Calculated properties

Crystal & Symmetry & Case & Method & E$_{form}$ [eV] \\
\hline
monoclinic GaIr$_2$ & P2/m, No. 10 & neutral missing Ir atom (VIr) (next to 2 Ga and 10 Ir), 24-atom host supercell, Ga-rich regime & MACE-MPA-0 (machine-learned potential) & 1.33 \\